First-principles data

PBE predicts that Cr2Si (space group P-3m1, #164) (-0.8% biaxial strain in the (11-20) plane) (remark: doubtful) has a magnetic moment of 0.61 μB/atom.